Calculated properties

1. the reaction SiBr2N(CH3)2* → SiBrN(CH3)2* + Br* on Si-terminated HfSi(210) (axes b < c < a): harmonic transition-state theory on RPBE//rev-vdW-DF2 (remark: a bond is so stretched that an adsorbate may be little more than its pieces; no saddle was found on the path) log10 of the forward rate constant in s⁻¹ (200 °C) 13.0, log10 of the forward rate constant in s⁻¹ (300 °C) 13.1, log10 of the forward rate constant in s⁻¹ (400 °C) 13.1
2. one F atom replacing one O atom in amorphous In-Ga oxide (In:Ga atomic ratio 3:1), O site originally coordinated by Ga (1.91 Å) and three In (2.20, 2.21 and 2.33 Å): DFT-HSE06 (remark: a learned potential made the glass; not checked against measurements; one site in one model; includes a lasting rearrangement of the glass) Fermi level, counted upwards from the conduction band minimum, at which the ion takes two electrons and parts into a neutral O vacancy and a distant ion (charge +1) 1.01 eV